Simulation summary

| formula | space group | case | theory | remark | result |
|---|---|---|---|---|---|
| HfZrO4 (hafnium zirconium oxide) | Pc | Al_{Zr}–Va_{O}, polar orthorhombic phase, Hf and Zr in alternate (001) planes, charge 0, spin 1/2, on the O site with 2 Hf and 2 Zr at a mean 2.19 Å, about C1 symmetry, nucleus: Zr with 6 O at 2.04 to 2.24 Å, with the most spin | PBEsol on HSE06 geometries | hardly checked against measurements for such a metal; the orbital term is left out, and may be large; the isotropic part lacks core polarization | ⁹¹Zr anisotropic hyperfine coupling constant b (A∥ = a + 2b) -13.6 MHz |
| hydroxylated bixbyite Y2O3(111) with 3.1×10¹⁴ cm⁻² bridging OH groups | - | reaction O-H* + TiCl4 → O-TiCl3* + HCl (first ligand exchange), 1.94 nm² cell | r2SCAN+rVV10 | not checked against measurements; other bonds change too | ΔE_rxn from the separated reactants to the separated products -2.01 eV; desorption energy E_des (gaseous product) 0.38 eV |
| substitutional Si on the C site near the Al2O3/4H-SiC(0001) interface | - | 5.8 Å into the 4H-SiC from interface 2, the C face, (000-1), of 4H-SiC against Al2O3, at a site bonded to 4 Si, Fermi level at the VBM of 4H-SiC, against Si and graphite | DFT-HSE06 | one site in one model; not checked against measurements | E_f (q = +2) 3.82 eV; E_f (q = +1) 3.59 eV; E_f (q = 0) 3.91 eV |
| amorphous ternary oxide containing gallium and zinc in a mole ratio of 5 to 1 | - | O atom (bonded to 2 Ga and 1 Zn; 3.14 Å from the defect) at an O vacancy (charge +2; the missing O was bonded to 3 Ga; nearest metals Ga at 1.5 Å, Ga at 2.0 Å, Ga at 2.8 Å, Ga at 3.0 Å and Ga at 3.4 Å) | LAK on r2SCAN geometries | such values missed their lab check; a learned potential made the glass | oxygen-17 quadrupolar coupling C_Q 3.94 MHz |
| a single Ag adatom on monolayer MoS2 under 1.5% of biaxial tension | - | - | rev-vdW-DF2 | the same calculation in r2SCAN+rVV10 missed its lab check on metal adatoms | E_ads (vs. isolated atom, negative = bound) -0.726 eV |
| argutite (GeO2) | - | Sn_{i}, in the lowest form on its migration path | DFT-PBEsol | not checked against measurements | relaxation volume for q = +4, EF at the VBM 31.5 Å3; relaxation volume ΔV_rel of the +4 charge state, Fermi energy at the conduction band edge 64.4 Å3 |
| a regular Si-O bond near the interface of HfSiO4 on Si(001) | - | 0.1 Å into the Si from interface 1, the upper (001) face of Si against HfSiO4, total charge 0, reaction: among the atoms of Si-O + H2O, a step that breaks O-H and forms Si-O and O-H | r2SCAN+rVV10 | one path at one site in one model; not checked against measurements | ΔEIS vs. neutral site + H2O(g) -0.55 eV; energy of the final state with respect to the neutral site plus free H2O 0.69 eV |
| θ-Al2O3 | C2/m | Hf_{Al}, charge 0, spin 1/2, on the Al site with 6 O at a mean 1.93 Å, about Cs symmetry, nucleus: O with 3 Al at 1.80 to 1.99 Å and 1 Hf at 2.25 Å, 2.25 Å from the atom with the most spin, mean of 2 alike | DFT-HSE06 | - | atomic p spin population ρp (PAW sphere) 0.004 electrons |
| amorphous indium gallium zinc oxide with an atomic ratio of In:Ga:Zn = 1:3:6 | - | O atom (bonded to 2 Ga and 2 Zn at 1.88 to 2.11 Å), defect-free, quenched sample 8 | r2SCAN with semicore states | such values missed their lab check; a learned potential made the glass | oxygen-17 quadrupolar coupling C_Q 1.47 MHz |
| amorphous ternary oxide containing indium and zinc in a mole ratio of 1 to 2 | - | Zn atom (bonded to 4 O; 2.64 Å from the defect) at interstitial H (charge +1; as a hydroxyl; nearest metals Zn at 2.4 Å, Zn at 2.4 Å, Zn at 2.5 Å, Zn at 2.6 Å and In at 2.8 Å) | DFT-r2SCAN | such values missed their lab check; a learned potential made the glass | C_Q(⁶⁷Zn) -6.3 MHz; quadrupolar asymmetry parameter ηQ 0.78 |
| otherwise H-terminated diamond(001)-(2×1) surface | - | reaction BH2* → BH* + H* (decomposition of an adsorbed fragment; the group's H moves to a surface C atom that is bonded to its site) at the two atoms of one dimer (C-BH2 and bare C), 1.01 nm² cell | RPBE//r2SCAN+rVV10 | r2SCAN+rVV10 missed its lab check on barriers; other bonds change too; the surface rearranged as it relaxed | reverse activation energy 0.71 eV |
| amorphous Ta2O5 surface with 4.7 OH groups per square nanometer | - | reaction O-TaCl4* + H2O → O-TaCl3(OH)* + HCl (co-reactant's ligand exchange; following O-H* + TaCl5 → O-TaCl4* + HCl; the grafted Ta is bonded to one O of the surface; one surface proton has also moved), 1.27 nm² cell | r2SCAN+rVV10 | one patch of a glass that a learned potential made; the reference surface relaxed to a lower form | change in zero-point energy from the adsorbed initial state to the transition state -0.05 eV; ZPE(TS) − ZPE(separated reactants) 0.06 eV; ΔZPE_ads (pre-reaction state) 0.11 eV; ZPE contribution to ΔE_rxn (separated products relative to separated reactants) -0.08 eV |
| the reaction Al(CH3)BrCl* → Al(CH3)Br* + Cl* on Al-terminated D023-ZrAl3(110) | - | - | optB88-vdW//rev-vdW-DF2 | this method puts whole depositions too far uphill | reaction energy with each species adsorbed separately 0.02 eV |
| CoSi (cobalt silicide) | P2_13 | free-standing 1.35 nm diameter [110] nanowire, 84 atoms per repeat, as Co42Si42 | DFT-r2SCAN | magnetic here, unlike the bulk, perhaps spuriously | largest local magnetic moment on any atom 1.51 μB; lowest site magnetic moment (largest moment taken as positive) -0.38 μB; sum of local magnetic moments per 84-atom cell 22.89 μB |
| amorphous indium gallium zinc oxide with an atomic ratio of In:Ga:Zn = 1:1:4 | - | In atom (with a share of the trapped electrons; neighbours O at 2.15, 2.23, 2.29 and 2.31 Å; nearest metal Zn at 2.72 Å; 1.51 Å from the defect) at an O vacancy (charge 0; the missing O was bonded to 2 In and 2 Zn; nearest metals In at 1.5 Å, Zn at 1.8 Å, Zn at 2.2 Å, Ga at 3.0 Å and In at 3.1 Å) | LAK ΔSCF on r2SCAN geometries | not checked against measurements; a learned potential made the glass | ΔEB(In 3d) with respect to the pristine-film In average -0.63 eV |
| dissociation of adsorbed (CH3)3CNH2 into CH3C(CH2)(CH3)NH2* and H* on Ru(0001) bearing 1.3 1,5-cyclooctadiene per nm² | - | 1.59 nm² cell, cod: 1,5-cyclooctadiene | harmonic transition-state theory on RPBE//rev-vdW-DF2 | any barrier to entering the layer is left out; may be too fast, as any rise to the separated fragments isn't counted | log₁₀ of the reaction probability per gas-surface collision at 300 °C, without blocking by the layer -12.0 |
| the aqueous cleavage of the Si-Si bond of SiF3-SiH(SiH3)2 (a cluster model of silicon) by OH⁻ | - | 3 further explicit waters, etchant at 1 mol/L, an alternative to the lowest path found, associative path | ωB97M-V/SMD//B3LYP-D4 | this method missed its lab check; rough, as a constrained structure stands in for a saddle | ΔG‡ at 25 °C (maximum rise in G from the reactants or any prior minimum) 53.2 kJ mol⁻¹ |
| amorphous indium gallium zinc oxide with an atomic ratio of In:Ga:Zn = 1:4:1 | - | H atom (neighbours Ga at 1.66 Å (which has 3 O), Ga at 1.84 Å (4 O); nearest O at 2.69 and 2.72 Å) at an O vacancy holding one H (charge 0; as H on metal; the missing O was bonded to 1 In and 2 Ga; nearest metals Ga at 1.7 Å, Ga at 2.1 Å, In at 3.0 Å, Ga at 3.2 Å and Ga at 3.3 Å) | DFT-r2SCAN | not checked against measurements; a learned potential made the glass; it may ionize in a larger cell; this form is never the stable one in HSE06 | ¹H a_iso 9.5 MHz; weakest principal hyperfine coupling to the hydrogen-1 nucleus 7.6 MHz; intermediate-magnitude principal value of the ¹H hyperfine tensor 8.1 MHz; A_max(¹H) (hyperfine principal value of largest magnitude) 12.9 MHz |
| α-cristobalite SiO2(101) slab with single (Q3) silanols at a coverage of 4.9 nm⁻² | - | C atom (in C7H12HfNO2; bonded to H, 2 C and Hf; one of 5 alike) of the adsorbed product of the step O-Hf(C5H5)(NMe2)2* + H2O2 → O-Hf(C5H5)(NMe2)(OOH)* + HNMe2 (earlier: HfCp(NMe2)3 binds at O-H and loses NMe2 as HNMe2), coverage 0.61 per nm² | HSE06 ΔSCF on r2SCAN+rVV10 geometries | not checked against measurements; the product may have lower forms | carbon 1s core-electron binding energy shift (ΔCEBE) relative to C bonded to H, 2 C and Hf in tris(dimethylamino)cyclopentadienyl hafnium vapor 0.04 eV |
| Zn4SeS3 | P-43m | interstitial W, an ordered alloy | r2SCAN with HSE06 band edges | a lower state may be missing | E_ZPL (hole capture, initial charge +1) 1.70 eV; lattice relaxation energy for hole capture by the +1 charge state 0.31 eV; mean phonon energy of the q → q + 1 hole-capture transition with q = +1 26 meV; lower bound on the Huang–Rhys factor S for hole capture in charge state +1 11.9; classical activation barrier to radiationless hole capture at a centre of charge +1 1.53 eV; luminescence band width at room temperature for capture of a hole by the defect with charge +1 0.31 eV |
| pristine rutile TiO2(110) | - | etch step *OH + *OH → *O + H2O(g) (H2O forming from OH and a neighbouring OH; once the site has reacted with 2 HCl), 1.15 nm² cell | ωB97M-V//r2SCAN+rVV10 | not checked against measurements; sensitive to the slab's thickness; the initial surface may have a lower form | energy barrier 1.64 eV; reverse barrier from the adsorbed products 1.05 eV |
| amorphous Ga2O3 | - | O atom (bonded to 3 Ga; 3.00 Å from the defect) at interstitial H (charge +1; as a hydroxyl; nearest metals Ga at 2.3 Å, Ga at 2.4 Å, Ga at 2.7 Å, Ga at 2.7 Å and Ga at 3.0 Å) | DFT-r2SCAN | not checked against measurements; a learned potential made the glass; without the cell's charged background, about 0.2 eV higher per unit of positive charge; with the core hole its sign may differ | initial-state O 1s core-level shift (CLS) from the mean O binding energy in the defect-free film 0.77 eV; change in the atom's initial-state O 1s binding energy on introducing the defect 0.11 eV |
| amorphous ternary oxide containing gallium and zinc in a mole ratio of 2 to 1 | - | O atom (bonded to 3 Ga and 1 Zn at 1.90 to 2.05 Å), defect-free, quenched sample 4 | LAK on r2SCAN geometries | such values missed their lab check; a learned potential made the glass | oxygen-17 quadrupolar coupling C_Q 1.95 MHz |
| tetragonal P42/nmc HfO2 with La substituting 6.25% of the cation sites and charge-compensating vacancies on 1.56% of the O sites | - | clamped to the polar phase's (111) plane at +3% biaxial strain, in its own lowest orientation, one quasi-random Hf30La2O63 cell | HSE06 on r2SCAN+rVV10 geometries | not checked against measurements; the tetragonal cell is distorted, and is tetragonal only on average | calculated Eg (counting any defect levels) 5.92 eV |
| product complex in the Al(SiCl3)(CH3)2 + SiCl4 silylation channel of the gas-phase Al(CH3)2Cl + Si2Cl6 reaction | - | singlet | ωB97M-V//ωB97X-D3(BJ) | not checked against measurements | ΔH_298 with respect to the isolated reactants 34.5 kJ mol⁻¹ |
| a-InGaZnO4 model prepared by cooling at 3 K/ps | - | O atom (bonded to 1 In, 1 Ga and 2 Zn at 1.85 to 2.25 Å), defect-free, quenched sample 6 | r2SCAN with semicore states | such values missed their lab check; a learned potential made the glass | oxygen-17 quadrupolar coupling C_Q 2.57 MHz |
| MgO (magnesium oxide) | Fm-3m | (1 1 1) face, 17.0 Å slab, relaxed in the 1×1 cell, cut between atomic planes 1.21 Å apart, with O outermost on one side and Mg on the other | DFT-r2SCAN | may depend on the slab's thickness | electron work function (on the side cut with O outermost) 6.83 eV; electron work function (on the side cut with Mg outermost) 4.95 eV |
| cyclo[C(CH3)(SiI3)CHCHCHCH](ads) → MeCp(ads) + SiI3(ads) on HfSi(210) with Si termination (b < c < a setting) | - | - | RPBE//rev-vdW-DF2 | an adsorbate has partly split; it probably has a faster way to split; further bonds break past the saddle | energy barrier for the surface reaction from the adsorbed initial state 0.24 eV |
| the gas-phase dissociation NbCl5(NCMe) → NbCl4(NCMe) + Cl | - | NCMe: acetonitrile | r2SCAN-D4//ωB97X-D3(BJ) | not checked against measurements | bond strength (BDE, 0 K) 3.07 eV |
| the reaction cyclo[CH(SiH2)CHCHCHCH]* → (Cp)* + SiH2* on Si-terminated Mo5Si3(110) | - | - | optB88-vdW//rev-vdW-DF2 | the same calculation in rev-vdW-DF2 missed its lab check | energy barrier for the surface reaction from the adsorbed initial state 1.03 eV |
| amorphous phase of Y2Si2O7 | - | one Ne atom, at one cell's lowest site, centred 2.56 Å from the nearest atom of the undisturbed glass, closest contact Ne to O 2.60 Å | r2SCAN+rVV10 | not checked against measurements; a learned potential made the glass | gas insertion energy E_ins (w.r.t. the free gas, negative for binding) -0.01 eV; E_sol(with ZPE) − E_sol(without ZPE) 0.02 eV |
| CaF2 (calcium fluoride) | Fm-3m | Va_{Ca}–F_{i}, in its lowest form at each charge | DFT-HSE06 | not checked against measurements | lowest principal elastic dipole moment at charge -1 and EF = Ev (positive sign: defect expands the lattice) 6.6 eV; middle of the three eigenvalues of the elastic dipole P, charge state q = -1, Fermi level pinned at the VBM, P > 0 for expansion 9.6 eV; highest principal component of the elastic dipole tensor, P_max (charge state -1, Fermi level at the valence band maximum, positive for expansion of the host) 9.6 eV |